Simulation summary

| Formula | Space group | System | Method | Average DOS within approximately ±0.2 eV of the Fermi level [states/eV per atom] |
|---|---|---|---|---|
| NiSn4 | No. 125 | (100) facet, 9.4 Å thick film | PBEsol | 0.471 |
| La2Sc4Ge3O2 | No. 139 | (101) facet, 12.6 Å thick film | HSE12s | 0.506 |
| Ta4NbW | P4/mmm | - | HISS+SOC | 0.875 |
| LuSn2 | No. 63 | - | PBEsol | 0.430 |